DFT results

amorphous In-Ga-Zn-O (In:Ga:Zn = 4:2:3), In atom (with a share of the trapped electrons; neighbours O at 2.19, 2.20, 2.24, 2.28 and 2.63 Å; nearest metal Ga at 2.78 Å; 1.84 Å from the defect) at an O vacancy (charge 0; the missing O was bonded to 2 In and 1 Ga; nearest metals Ga at 1.4 Å, In at 1.8 Å, In at 2.3 Å, Zn at 2.7 Å and Zn at 3.4 Å); HSE06 ΔSCF on r2SCAN geometries (remark: not checked against measurements; a learned potential made the glass); core-level In 3d binding-energy shift (relative to its element's mean in the defect-free film) -0.39 eV
R3m-structured InGaZnO4 with 7.7×10²⁰ W atoms per cubic centimeter in place of 6.25% of its In atoms, crystal with Ga and Zn in separate layers, periodic array of neutral dopants, at the undoped r2SCAN lattice, site symmetry 3m, no spin-orbit coupling; TASK on r2SCAN geometries (remark: not checked against measurements; one dopant per cell can't show mixed charge states; dopant states pin the Fermi level, so the carrier count is an estimate); number of free electrons per dopant 0.25
the transition state of the gas-phase abstraction Ir(MeCp)(chd) + OH → Ir(cyclo[C(CH2)CHCHCHCH])(chd) + H2O, doublet path; chd: 1,3-cyclohexadiene; ωB97X-D3(BJ); magnitude of the imaginary frequency 305 cm-1; total Hirshfeld charge on the first reactant's atoms 0.08 e; net spin population on the first reactant's atoms 0.28
gaseous Sb(vinyl), name: vinylantimony; ωB97M-V//ωB97X-D3(BJ); Sb 5p share of the extra electron's orbital in the relaxed anion 88 %; C 2p share of the extra electron's orbital in the relaxed anion 11 %; root-mean-square radius of the extra electron's orbital in the relaxed anion 2.1 Å